{"compound": "tetragonal Ti4MnCo5", "space_group": "P4/mmm", "method": "SevenNet-0 (machine-learned potential)", "cell volume per atom [Å³/atom]": 12.9}